Task: estimate the r2SCAN+rVV10 with HSE06 band edges result for Pnma Ca3AsN(100) on F-43m GaAs(110).
Answer: barrier height for holes going from Ca₃AsN to GaAs -0.646 eV and barrier height for electrons going from GaAs to Ca₃AsN -0.321 eV

Q: What does r2SCAN+rVV10 give for monolayer ZrSeS stacked on monolayer HfSeS?
A: The binding energy E_b is 13.5 meV Å⁻², the interlayer spacing is 3.30 Å and the interface dipole is 0.0250 eV.

Task: estimate the r2SCAN+rVV10 result for I4/mmm La2BiO2(101) on Cmcm CaPtO3(010) (remark: this method failed a lab check: work of separation).
Answer: work of separation (WoS) 3.14 J m-2

Q: What does r2SCAN+rVV10 with HSE06 band edges give for monolayer Ca(OH)₂ stacked on monolayer HfS₂ (remark: this method failed a lab check: barrier for holes)?
A: The barrier height for holes going from HfS₂ to Ca(OH)₂ is -0.693 eV.

Q: What does r²SCAN give for cubic EuTiO₃ (remark: the crystal is unstable)?
A: The energy released on reaction with solid magnesium is 0.67 eV per Mg atom.

Q: What does r2SCAN+rVV10 with HSE06 band edges give for the P3̄m1 Sm₂O₂S (011̄1)/R3̄m RbLaO₂ (101̄4) heterojunction (remark: 4f levels left out)?
A: The barrier height for holes going from Sm₂O₂S to RbLaO₂ is 0.439 eV and the barrier height for electrons going from RbLaO₂ to Sm₂O₂S is -0.374 eV.

Task: estimate the HSE06 with r2SCAN's spin-orbit shift result for monolayer BN stacked on monolayer GaS.
Answer: theoretical bandgap of GaS 3.30 eV and theoretical bandgap of BN 5.65 eV

Q: What does r2SCAN+rVV10 give for a film of Im3̄m Ta (110) on I4̄2d CuInS₂ (101)?
A: The shortest interatomic distance across the interface is 2.41 Å and the interface dipole is -0.0869 eV.

Task: estimate the r²SCAN result for trigonal N1 Zr6 [P3̄1m].
Answer: mass density 6.43 g/cm³, E_compound − E_competing phases 18 meV atom⁻¹, cohesive energy per atom 6.14 eV atom⁻¹ and N(E_F) 0.84 per eV per atom

Task: estimate the r2SCAN+rVV10 result for a film of R3̄m YOF (0001) on Fm3̄m CaTe (100).
Answer: work of separation (WoS) 0.424 J m-2, shortest interatomic distance across the interface 2.38 Å and interface dipole -0.679 eV

Q: What does r2SCAN+rVV10 give for a film of Pbcn W₂C (010) on Fm3̄m ScB₁₂ (110), lattice match 2?
A: The work of separation (WoS) is 4.63 J m-2, the shortest interatomic distance across the interface is 1.60 Å and the CPD is -0.758 eV.

Q: What does r2SCAN+rVV10 give for a film of C2/c LaNbO₄ (110) on I4₁/a SrMoO₄ (101), lattice match 2?
A: The work of separation (WoS) is 1.94 J m-2, the shortest interatomic distance across the interface is 2.50 Å and the interface dipole is 0.318 eV.

Q: What does r2SCAN+rVV10 give for a film of I4₁/a NbO₂ (100) on Pna2₁ BeSiN₂ (100)?
A: The work of separation (WoS) is 1.70 J m-2, the shortest interatomic distance across the interface is 1.57 Å and the interface dipole is -1.14 eV.

Q: What does r²SCAN give for monoclinic Ca1 Mo1 N3 [C2/m]?
A: The mass density is 4.23 g/cm³, the E_compound − E_competing phases is 115 meV atom⁻¹ and the cohesive energy per atom is 5.17 eV atom⁻¹.

Task: estimate the r2SCAN+rVV10 result for rock salt LaBi.
Answer: mass density 7.94 g/cm³, E_compound − E_competing phases -249 meV atom⁻¹, cohesive energy per atom 4.69 eV atom⁻¹ and N(E_F) 0.08 per eV per atom

Q: What does r2SCAN+rVV10 give for Pnma CaTiO3(100) on F-43m LiAlGe(110)?
A: The work of separation (WoS) is 1.21 J m-2, the shortest interatomic distance across the interface is 1.78 Å and the interface dipole is -0.138 eV.

Task: estimate the r2SCAN+rVV10 result for a film of P4₂/mnm CoGa₃ (001) on F4̄3m CdSe (100).
Answer: shortest interatomic distance across the interface 2.36 Å and interface dipole -1.54 eV

Q: What does r2SCAN+rVV10 with HSE06 band edges give for P6₃/mmc C (0001) on top of Pnna GeAsSe (001) (remark: this method failed a lab check: a barrier's change between two metals on one substrate)?
A: The Schottky barrier height for electrons is 0.716 eV and the Schottky barrier height for holes is 1.56 eV.

Task: estimate the r2SCAN+rVV10 result for a film of Im3̄m Ta (111) on P6₃mc CdS (101̄0) (remark: this method failed a lab check: work of separation).
Answer: work of separation (WoS) 2.76 J m-2

Q: What does r2SCAN+rVV10 give for a film of Cmcm CaTi₂O₄ (001) on Cmcm V₂B₃ (010)?
A: The work of separation (WoS) is 3.29 J m-2, the shortest interatomic distance across the interface is 1.90 Å and the CPD is -1.28 eV.

Q: What does r2SCAN+rVV10 with HSE06 band edges give for W (110)/YVO₄ (110)?
A: The Schottky barrier height for electrons is 0.434 eV.

Task: estimate the r2SCAN+rVV10 result for Fm-3m NiO(100) on F-43m AlAs(100).
Answer: work of separation (WoS) 1.45 J m-2, shortest interatomic distance across the interface 1.79 Å and interface dipole -1.32 eV

Q: What does HSE06+SOC give for the Ge–InₓAl₁₋ₓP (x = 0.25) heterointerface, (110) orientation, at the in-plane lattice constant of Ge?
A: The barrier height for holes going from Ge to In₀.₂₅Al₀.₇₅P is 1.49 eV, the theoretical bandgap of Ge is 0.716 eV and the theoretical bandgap of In₀.₂₅Al₀.₇₅P is 2.15 eV.

Q: What does r2SCAN+rVV10 with HSE06 band edges give for Pm-3m TmIn3(100) on Fd-3m Ge(100) (remark: this method failed a lab check: a barrier's change between two metals on one substrate; 4f levels left out)?
A: The Schottky barrier height for electrons is 0.600 eV and the Schottky barrier height for holes is 0.0706 eV.